Simulation summary

r2SCAN+D3(BJ) predicts that a neutral Sb monovacancy (next to 1 Al and 3 In) in In$_{6}$AlP$_{5}$Sb$_{2}$ in #160 (42-atom cell, from the pure elements) (remark: doubtful) has a formation energy of 1.7 eV.
DFT-PBEsol gives Fe substituting for Si in hexagonal pentaniobium trisilicide (1 in 12) a substitution energy of 1.8 eV.
PET-OMat-S (machine-learned potential) predicts that BaCaFeN$_{2}$ in #12 (remark: not the ground state) has an arithmetic mean of the Voigt and Reuss shear moduli of 24.36 GPa, a VRH Young's modulus of 63.01 GPa, a Hill-averaged Poisson ratio of 0.293, an aggregate compressional wave velocity V$_{P}$ of 4.354 km s⁻¹, a polycrystalline shear wave velocity of 2.354 km s⁻¹ and a Debye temperature from elastic constants of 289.4 K.
DFT-r2SCAN predicts that WMo$_{2}$CrN$_{4}$ in #156 has a ΔE$_{f}$ of -0.4 eV/atom.
DFT-PBEsol gives the (10-10) surface of Ti3Ir2Zn3 in P-62m (6.0 Å film) a surface energy γ of 2.4 J/m^2.
DFT-PBEsol gives a neutral Na-on-Si antisite defect in NaLiSiH$_{6}$ in #149 (72-atom cell, from the pure elements) a formation energy of 6.0 eV.
DFT-HSE06 gives WMo in P4/nmm an average DOS within approximately ±0.4 eV of the Fermi level of 0.388 states/eV per atom.
DFT-HSE06 predicts that Sc$_{3}$AsS$_{2}$ in #12 has a bulk modulus K of 102 GPa.